First-principles data

Compound & Symmetry & Case & Functional & Remark & CBM depth below vacuum [eV] & experiment \\
\hline
HfSnO4 & I41md & (1 1 0)-oriented surface, 4.8 Å thick & LAK & - & 5.21 & - \\
ordered Cs0.25K0.75Cl & R-3m & (11-20)-oriented surface, 6.9 Å thick & WC & - & 0.80 & - \\
Ga2SbBi & I-42d & (1 1 0)-oriented surface, 6.7 Å thick & HSE06 hybrid DFT & - & 4.23 & - \\
ordered WSe1.5S0.5 & Cm & freestanding sheet, 2 layers thick & PBE+D3(BJ) & doubtful & 3.47 & - \\
K2MgH2F2 & I4/mmm & (0 0 1)-oriented surface, 6.6 Å thick & DFT (PBE) & - & 0.82 & - \\
Si2P2S & Cmc21 & (0 1 0)-oriented surface, 9.4 Å thick & DFT (PBE) & - & 4.24 & - \\
ordered In0.8Ga0.2As & Imm2 & (1 0 0)-oriented surface, 6.5 Å thick & DFT (PBE) & - & 4.39 & - \\
InGaS3 & R32 & (10-10)-oriented surface, 7.4 Å thick & HSE06@PBE & - & 4.58 & - \\
β-GaAlO3 & C2/m & (100) surface, 5.9 Å film & DFT (PBE) & - & 3.88 & - \\
ordered Mg0.5Zn0.5Se & - & (11-20)-cut slab, around 8 Å thick, {110} surface in the parent cubic setting, substitutional O on the outermost Se sites & HSE06 hybrid DFT & - & 3.30 & - \\
InGa2Se3 & Cm & freestanding sheet, 1-layer slab & r2SCAN+D3(BJ) & doubtful & 3.86 & - \\
CSi7 & P3m1 & (11-20) surface, 9.1 Å film & DFT (PBEsol) & - & 4.52 & - \\
ordered Mg0.5Zn0.5O & P3m1 & (11-20)-oriented surface, 8.2 Å thick & DFT (PBE) & - & 3.67 & - \\
ordered W0.5Mo0.5S1.25Se0.75 & Cm & freestanding sheet, 1-layer slab & PBE+D3(BJ) & doubtful & 3.69 & - \\
beta-germanium nitride & P63/m & (0001)-oriented surface, 4.6 Å thick & r2SCAN meta-GGA & - & 5.57 & - \\
ordered In0.25Ga0.75N & Cm & (0 1 0)-oriented surface, 8.2 Å thick & HSE06@PBE & - & 4.13 & - \\
silicon-I & - & (1 1 1)-oriented surface, hydrogen-terminated film, 9.4 Å thick & HSE06 hybrid DFT & - & 3.47 & - \\
molybdenum disulfide & - & freestanding sheet & LAK & - & 4.41 & - \\
ordered AlP0.5As0.5 & R3m & (11-20)-oriented surface, 9.9 Å thick & PBEsol+D3(BJ) & - & 4.67 & - \\
MgSnS2 & P4/mmm & (1 1 0)-oriented surface, 5.6 Å thick & DFT (PBE) & - & 3.03 & - \\
Pb5Se4Te & C2/m & (100) surface, 12.6 Å film & HSE06@PBE & - & 3.80 & - \\
HfOTe & P3m1 & (11-20)-oriented surface, 8.8 Å thick & optB88-vdW & - & 4.50 & - \\
alpha-tin monoxide & P4/nmm & freestanding sheet, 2 layers thick & DFT-LDA & - & 3.84 & SnO (P4/nmm): electron affinity 3.8 eV (printed film about 4 nm thick, UPS) \\
magnesium phosphide & P-3m1 & (11-20)-oriented surface, 6.2 Å thick & HSE06@PBE & - & 3.69 & - \\